First-principles data

Formula; Space group; System; Theory; Remark; Lowest optical phonon at the zone centre (negative if imaginary) [cm⁻¹]
ZnSiN2; R3m; +1.6% (0001) biaxial strain, out-of-plane dimension fixed; PBE; -; 166.7
ScLuO3; R32; -; MACE-MPA-0+D3(BJ) (machine-learned potential); -; 147.0
brucite MgH2O2; P-3m1; [0001], [1-100] shear strain component = +6.75%; rev-vdW-DF2; doubtful; 224.6
FeMn2Ni3; P4mm; -; MACE-MPA-0 (machine-learned potential); -; 99.83
Ga5Al2SbAs6; R3m; -; GFN1-xTB (tight binding); -; 17.34
IrCoNiSi6; I4mm; -; MACE-MPA-0 (machine-learned potential); -; 92.00
yuanjiangite (AuSn); -; -; PBEsol; -; 53.75
MgZnO2; R-3m; +2.4% (0001) biaxial strain, out-of-plane dimension fixed; rigid-ion Morse (force field); -; 166.6
Na2NiAs2; Cmcm; -; MACE-MPA-0 (machine-learned potential); -; 53.86
Ba2ZrPbO6; P4/mmm; -; SevenNet-l3i5+D3(BJ) (machine-learned potential); -; 68.81
tetragonal ZrO2; -; under uniaxial strain of -2.4% in the [001] direction; RPBE; -; 47.47
ReSSe; -; freestanding sheet, cell parameters taken from WSSe; PBE; -; 152.8
GeZn3O4; P3m1; -; MACE-MPA-0 (machine-learned potential); -; 27.47
Rb4CoAuC4; P-3m1; -; MACE-MPA-0 (machine-learned potential); -; 47.83
Mo2SSe2Te; P3m1; -; MACE-MPA-0+D3(BJ) (machine-learned potential); -; 17.95
InAlSb2; P-4m2; at a pressure of 2 GPa; LDA; -; 43.02
InAlPAs; P3m1; -2.4% biaxial strain parallel to (0001); PBE; -; 63.03
B32 LiAl; -; -2% biaxial strain parallel to (111); r2SCAN; -; 272.0
In2PSb; P3m1; -; PET-OMAD-S (machine-learned potential); -; 22.93
WMo2; P-3m1; -; r2SCAN; -; 182.9
Ga5InN6; P3m1; -; PBE; -; 61.31
In6PAs5; P3m1; +2.4% (0001) biaxial strain, out-of-plane dimension fixed; PBEsol; -; 28.29
wurtzite GaSb; -; -; r2SCAN; -; 40.18
Sc2GaAlO6; Cm; -; PBEsol; -; 42.89
GaAlAs2; P3m1; -; PBEsol; -; 61.38
MgZn4S5; R3m; +1.5% biaxial strain parallel to (0001); r2SCAN; -; 45.88
gray selenium (Se); -; -2.4% biaxial strain parallel to (10-10); PBE+D3(BJ); -; 130.4
LiNiAl2; Fm-3m; at a pressure of 8 GPa; MACE-MPA-0 (machine-learned potential); -; 240.1
4H-Ge; P63/mmc; -1.2% biaxial strain in the (0001) plane; PET-OMat-S (machine-learned potential); -; 47.63
Mg4As2S; P4/mmm; -; MACE-MPA-0 (machine-learned potential); -; 36.04
HfZrN2; P4/mmm; -; SevenNet-l3i5 (machine-learned potential); -; 140.2
TiZrC2; P4/mmm; -; rev-vdW-DF2; -; 240.2